rutile-phase TiO2, P42/mnm structure, (001) layer retaining 50% of its full misfit strain on RhO2 | HSE06 on r2SCAN+rVV10 geometries (remark: not checked against measurements) | computed VBM–CBM gap 3.43 eV
tetragonal (P42/nmc) Hf0.5Zr0.5O2 with La on 12.5% of the cation sites, Ce on 6.25% of the cation sites and compensating vacancies on 3.12% of the O sites, stress-free, one quasi-random Hf13Zr13La4Ce2O62 cell | HSE06 (remark: not checked against measurements; the tetragonal cell is distorted, and is tetragonal only on average) | computed VBM–CBM gap (counting any defect levels) 3.73 eV